First-principles data

| compound | system | functional | remark | stable charge across the gap of In0.5Ga0.5As [e] |
|---|---|---|---|---|
| As dangling bond (backed by two Ga and one In) with added OH near the interface of Al2O3 on In0.5Ga0.5As(110) | 1.0 Å into the In0.5Ga0.5As from interface 2, the lower (110) face of In0.5Ga0.5As against Al2O3 | HISS | one site in one model; shallow levels aren't counted; a lower structure may be missing; the passivant also bonds to other atoms | 0.00 |